DFT results

Q: What does r²SCAN give for a (11-20)-oriented surface of MgPb₃SnS₅ (R3m, no. 160) (6.1 Å thin film)?
A: The ionization potential is 4.53 eV.